First-principles data

Q: What does PBEsol give for orthorhombic NiFeB (Ima2, No. 46)?
A: The average distance d_avg from Ni to the 15 nearest atoms is 2.461 Å.